According to r2SCAN on r2SCAN+rVV10 geometries, a surface Ti atom (bonded to 6 O; 1.4 Å below the adsorbate-free surface's top heavy atom; one of 2 alike) beside intact adsorbed HfF4 on hydroxyl-covered anatase TiO$_{2}$(001) with a terminal OH density of 4.7 × 10¹⁴ cm⁻² (at a coverage of 0.78/nm²) (remark: the real surface's full reconstruction is left out) has an atoms-in-molecules (AIM) charge on Ti in the ground state of 2.34 e, a QTAIM charge of Ti in the presence of the core hole, including the hole's charge of 2.14 e and a CLS_max − CLS_min for Ti 2p3/2 over like atoms (initial state) of 0.18 eV.